DFT results

[GGA-PBE] KNa5O3 (space group No. 156): shear elastic modulus = 20 GPa, elastic modulus (E) = 48 GPa
[r²SCAN+U] F3Fe (space group No. 155): maximum local magnetic moment = 4.07 Bohr magnetons, saturation magnetization = 0.20 T, energy by which FM order is favored over the best competing order = -130.9 meV per magnetic atom; vs lab value: F3Fe (R-3c): saturation magnetisation 0.004 T (300 K); F3Fe (pyrochlore, Fd-3m): ordered moment 3.32 μB (for Fe, neutron diffraction)
[r²SCAN] AsIrNb6 (space group No. 200): calculated band gap Eg = 0.00 eV
[HSE] FeKO2 (space group No. 122): calculated direct band gap = 4.73 eV, density ρ = 3.31 g/cm3
[HSE] ordered Hg0.5Zn0.5F2 (space group No. 65): formation energy from the elements = -1.96 eV per atom
[r²SCAN] AsNi5P3Sn (space group No. 36), non-spin-polarized: density ρ = 7.08 g/cm3, cohesive energy (E_coh) = 4.34 eV per atom, total DOS at the Fermi energy = 0.328 per eV per atom
[r²SCAN] Co4ScZn (space group No. 216): calculated band gap Eg = 0.00 eV
[r²SCAN] Cu2MgO4 (space group P-1): volume per atom = 11.2 A^3/atom
[HSE] Na2O (space group No. 139): calculated direct band gap = 3.21 eV
[r²SCAN+rVV10] Cr3O6Ti (space group No. 1): density ρ = 5.09 g/cm3, E_compound − E_competing phases = 31 meV atom⁻¹, cohesive energy (E_coh) = 5.97 eV per atom, total DOS at the Fermi energy = 0.04 per eV per atom
[r²SCAN] Rh3Si2Y (space group No. 74): bulk modulus B0 = 188 GPa
[r²SCAN+D4] F3OP (space group No. 14): density ρ = 2.48 g/cm3, E_compound − E_competing phases = 21 meV atom⁻¹; vs lab value: F3OP (phase not stated): density 1.7 g/cm³ (at the melting point)